Computed values

BN (F4̄3m), H–vacancy complex (Hᵢ–V_N), net charge +1, approximate point group C3v by HSE06 at r2SCAN's lattice -> H-B bond distance at the defect site 1.222 angstrom